amorphous Se-Te-Sb-Ge (26 at.% Te, 24 at.% Sb and 20 at.% Ge, balance Se) was studied in r²SCAN with HSE06's shift (remark: a learned potential made the glass), where its refractive index at a wavelength of 1550 nm equals 4.062.
amorphous As38Ge22Te40 was studied in r²SCAN with HSE06's shift (remark: a learned potential made the glass), where its refractive index at a wavelength of 1550 nm equals 4.224.